Simulation summary

Crystal & Symmetry & Case & Theory & Remark & Result \\
\hline
4H-SiC & P63mc & Be on Si's site next to Ti on Si's site, 4H polytype, charge -1, spin 1/2, on the hexagonal site of Si and the quasi-cubic site of Si, about C1 symmetry, nucleus: C with 4 Si at 1.89 to 1.90 Å, 2.96 Å from the atom with the most spin & r²SCAN on HSE06 geometries & in a test radical the isotropic part was over 25% off the all-electron value & ¹³C isotropic hyperfine parameter a$_{iso}$ 15.3 MHz; b(¹³C) (where A∥ = a + 2b) 6.73 MHz \\
carbon & Fd$\bar{3}$m, no. 227 & Co$_\text{C}$ defect, charge -2, spin 3/2, about Td symmetry, nucleus: C with 4 C at 1.54 Å, 3.56 Å from the atom with the most spin, mean of 6 alike & PBEsol on HSE06 geometries & - & ¹³C isotropic hyperfine parameter a$_{iso}$ -0.33 MHz; b(¹³C) (where A∥ = a + 2b) 0.34 MHz; local spin population from Voronoi analysis 0.000 electrons \\